DD-PBE0 on HSE06 geometries predicts that Be on Si's site next to vanadium (V, which isn't a vacancy) on Si's site in 4H-SiC [P63mc] (4H polytype, charge -2, spin 1/2, on the hexagonal site of Si and the quasi-cubic site of Si, about Cs symmetry, nucleus: C with 3 Si at 1.85 to 1.88 Å and 1 V at 1.98 Å, 1.98 Å from the atom with the most spin, mean of 2 alike) has an isotropic ¹³C hyperfine coupling a of -14.0 MHz, an axial ¹³C hyperfine coupling b (A∥ = a + 2b) of 1.06 MHz and a net spin on the atom (in its Voronoi cell) of -0.004 electrons.